Calculated properties

formula	symmetry	theory	energy of mixing from MgSnN2 and MgSiN2 in the R3m structure [meV/atom]
Mg₂N₄SiSn	Pm	r2SCAN meta-GGA	21.96